Formula, System, Method, Remark, Result
amorphous InGaZnO4, "Zn atom (bonded to 4 O; 2.99 Å from the defect) at an O vacancy (charge +2; the missing O was bonded to 1 In, 1 Ga and 1 Zn; nearest metals In at 1.7 Å, Zn at 2.1 Å, Zn at 3.0 Å, Ga at 3.1 Å and Ga at 3.4 Å)", HSE06 on r2SCAN geometries, such values missed their lab check; a learned potential made the glass; includes a lasting rearrangement of the glass, ⁶⁷Zn quadrupole coupling C_Q (eQV_zz/h) 22.7 MHz
amorphous oxide of In and Zn in the atomic ratio 1:3, "Zn atom (bonded to 4 O; 3.58 Å from the defect) at interstitial H (charge -1; as a hydroxyl; nearest metals Zn at 2.4 Å, In at 2.5 Å, Zn at 2.6 Å, In at 2.6 Å and Zn at 2.8 Å)", LAK on r2SCAN geometries, "such values missed their lab check; a learned potential made the glass; metals trap two of the electrons, and in HSE06 such forms are almost never as stable as charge +1; includes a lasting rearrangement of the glass", ⁶⁷Zn quadrupole coupling C_Q (eQV_zz/h) 45.7 MHz
amorphous oxide of Ga and Zn in the atomic ratio 1:2, "Zn atom (bonded to 3 O; to 4 O without the defect; 1.63 Å from the defect) at an O vacancy holding one H (charge -1; as H on metal; the missing O was bonded to 4 Zn; nearest metals Zn at 1.6 Å, Zn at 1.8 Å, Zn at 1.9 Å, Zn at 2.1 Å and Zn at 2.9 Å)", HSE06 on r2SCAN geometries, "such values missed their lab check; a learned potential made the glass; it may ionize in a larger cell; metals trap two of the electrons, and in HSE06 such forms are almost never as stable as charge +1", ⁶⁷Zn quadrupole coupling C_Q (eQV_zz/h) -14.3 MHz
amorphous oxide of In and Zn in the atomic ratio 1:2, "Zn atom (bonded to 5 O at 2.00 to 2.30 Å), sample 2, generated by quenching, no defect introduced", LAK on r2SCAN geometries, such values missed their lab check; a learned potential made the glass, ⁶⁷Zn quadrupole coupling C_Q (eQV_zz/h) 17.2 MHz
amorphous In-Ga-Zn oxide (In:Ga:Zn = 1:1:4), "Zn atom (bonded to 4 O at 1.90 to 2.09 Å), defect-free, quenched sample 1", r2SCAN, "such values missed their lab check; a learned potential made the glass; the sign means little, as η is near 1", ⁶⁷Zn quadrupole coupling C_Q (eQV_zz/h) 22.0 MHz; asymmetry ηQ of the quadrupole coupling tensor 0.97
amorphous In-Ga-Zn oxide (In:Ga:Zn = 5:1:3), "Zn atom (bonded to 4 O; 2.82 Å from the defect) at interstitial H (charge -1; as H on metal; nearest metals In at 2.0 Å, In at 2.0 Å, Zn at 2.4 Å, Zn at 2.8 Å and In at 3.6 Å)", r2SCAN, such values missed their lab check; a learned potential made the glass; usually not the lowest form at this charge, ⁶⁷Zn quadrupole coupling C_Q (eQV_zz/h) 20.4 MHz; asymmetry ηQ of the quadrupole coupling tensor 0.52
amorphous In-Ga-Zn oxide (In:Ga:Zn = 2:1:1), "Zn atom (bonded to 4 O; 3.62 Å from the defect) at an O vacancy (charge 0; the missing O was bonded to 1 In and 2 Ga; nearest metals In at 1.5 Å, Ga at 1.7 Å, Ga at 2.8 Å, Zn at 3.2 Å and Zn at 3.3 Å)", HSE06 on r2SCAN geometries, such values missed their lab check; a learned potential made the glass, ⁶⁷Zn quadrupole coupling C_Q (eQV_zz/h) -23.4 MHz
a-In–Ga–Zn–O with cation ratio In:Ga:Zn = 1:3:6, "Zn atom (bonded to 4 O; 3.79 Å from the defect) at an O vacancy (charge 0; the missing O was bonded to 4 Zn; nearest metals Zn at 1.6 Å, Zn at 1.7 Å, Zn at 1.8 Å, Zn at 1.9 Å and Zn at 2.7 Å)", HSE06 on r2SCAN geometries, such values missed their lab check; a learned potential made the glass, ⁶⁷Zn quadrupole coupling C_Q (eQV_zz/h) -18.1 MHz
amorphous In-Ga-Zn oxide (In:Ga:Zn = 1:3:2), "Zn atom (bonded to 5 O; to 4 O without the defect; 2.61 Å from the defect) at interstitial H (charge -1; as a hydroxyl; nearest metals Ga at 2.4 Å, Zn at 2.6 Å, In at 2.9 Å, Zn at 3.0 Å and Zn at 3.0 Å)", HSE06 on r2SCAN geometries, "such values missed their lab check; a learned potential made the glass; metals trap two of the electrons, and in HSE06 such forms are almost never as stable as charge +1; includes a lasting rearrangement of the glass; the sign means little, as η is near 1", ⁶⁷Zn quadrupole coupling C_Q (eQV_zz/h) 12.3 MHz
amorphous In-Ga-Zn oxide (In:Ga:Zn = 3:2:1), "Zn atom (bonded to 5 O; 4.00 Å from the defect) at an O vacancy (charge 0; the missing O was bonded to 3 In and 1 Ga; nearest metals Ga at 1.4 Å, In at 1.8 Å, In at 2.3 Å, In at 2.9 Å and Ga at 3.7 Å)", HSE06 on r2SCAN geometries, such values missed their lab check; a learned potential made the glass; the structure isn't a minimum in HSE06, ⁶⁷Zn quadrupole coupling C_Q (eQV_zz/h) -24.2 MHz
amorphous Ga-Zn oxide (Ga:Zn = 1:5), "Zn atom (bonded to 4 O; 2.41 Å from the defect) at interstitial H (charge -1; as a hydroxyl; nearest metals Zn at 2.4 Å, Zn at 2.4 Å, Zn at 2.4 Å, Ga at 2.9 Å and Zn at 2.9 Å)", r2SCAN, "such values missed their lab check; a learned potential made the glass; metals trap two of the electrons, and in HSE06 such forms are almost never as stable as charge +1; the sign means little, as η is near 1", ⁶⁷Zn quadrupole coupling C_Q (eQV_zz/h) -24.6 MHz; asymmetry ηQ of the quadrupole coupling tensor 0.93
a-In–Ga–Zn–O with cation ratio In:Ga:Zn = 3:1:2, "Zn atom (bonded to 5 O at 1.99 to 2.17 Å), sample 2, generated by quenching, no defect introduced", LAK on r2SCAN geometries, such values missed their lab check; a learned potential made the glass, ⁶⁷Zn quadrupole coupling C_Q (eQV_zz/h) 6.7 MHz
a-In–Ga–Zn–O with cation ratio In:Ga:Zn = 1:1:2, "Zn atom (neighbours O at 1.87, 1.91 and 1.99 Å; H at 1.74 Å; nearest metal Ga at 2.98 Å; 1.74 Å from the defect) at an O vacancy holding two H (charge +2; as one H on metal and a hydroxyl; the missing O was bonded to 2 In and 2 Zn; nearest metals Zn at 1.8 Å, In at 2.1 Å, In at 2.4 Å, Zn at 3.0 Å and Ga at 3.4 Å)", HSE06 on r2SCAN geometries, "such values missed their lab check; a learned potential made the glass; the sign means little, as η is near 1", ⁶⁷Zn quadrupole coupling C_Q (eQV_zz/h) 19.8 MHz; asymmetry ηQ of the quadrupole coupling tensor 0.95
a-In–Ga–Zn–O with cation ratio In:Ga:Zn = 2:1:2, "Zn atom (bonded to 4 O at 1.94 to 2.09 Å), sample 1, generated by quenching, no defect introduced", r2SCAN, such values missed their lab check; a learned potential made the glass, ⁶⁷Zn quadrupole coupling C_Q (eQV_zz/h) 23.0 MHz; asymmetry ηQ of the quadrupole coupling tensor 0.46
amorphous oxide of Ga and Zn in the atomic ratio 1:1, "Zn atom (bonded to 4 O; 3.55 Å from the defect) at an O vacancy (charge +2; the missing O was bonded to 1 Ga and 3 Zn; nearest metals Ga at 2.1 Å, Zn at 2.2 Å, Zn at 2.2 Å, Zn at 2.2 Å and Ga at 3.0 Å)", HSE06 on r2SCAN geometries, such values missed their lab check; a learned potential made the glass; includes a lasting rearrangement of the glass, ⁶⁷Zn quadrupole coupling C_Q (eQV_zz/h) 27.9 MHz
amorphous oxide of In and Zn in the atomic ratio 1:5, "Zn atom (bonded to 5 O; 3.68 Å from the defect) at an O vacancy (charge 0; the missing O was bonded to 4 Zn; nearest metals Zn at 1.5 Å, Zn at 1.8 Å, Zn at 2.0 Å, Zn at 2.4 Å and Zn at 3.2 Å)", LAK on r2SCAN geometries, such values missed their lab check; a learned potential made the glass, ⁶⁷Zn quadrupole coupling C_Q (eQV_zz/h) -23.3 MHz